Calculated properties

When monoclinic NaY₂AgSe₄ in P2/m, no. 10 is calculated with WC (remark: doubtful), the m_e* is 0.57 m0. When HfSn3S4Se4 in P3m1 is calculated with rev-vdW-DF2, the m_e* is 0.50 m0. When RbKBaSrCl6 in R3 is calculated with LDA, the m_e* is 0.45 m0. When monoclinic P₂Te₃ in C2/m, no. 12 is calculated with LDA (remark: doubtful: the gap is so narrow that the bands may be inverted), the m_e* is 0.11 m0. We ran r²SCAN on Ca2SnS3 in P-3m1 and found that its m_e* is 0.36 m0. We ran MS2 on monoclinic Ca₂SnF₈ in C2/m, no. 12 and found that its m_e* is 0.72 m0. When trigonal In₅AlP₄As₂ in P3m1, no. 156 is calculated with GGA-PBEsol (remark: doubtful: the gap is so narrow that the bands may be inverted), the m_e* is 0.04 m0. We ran HSE on tetragonal ordered Ga₀.₂In₀.₈N in I4̄m2, no. 119 and found that its m_e* is 0.08 m0.